Crystal & Space group & Functional & Remark & Total energy with respect to the Pnma structure [meV per atom] \\
\hline
anatase-type stannic oxide & - & RPA@r2SCAN & - & -77.81 \\
AgTeTl & Cmcm & optB86b-vdW & doubtful: it includes the strain energy of another functional's geometry & 13.07 \\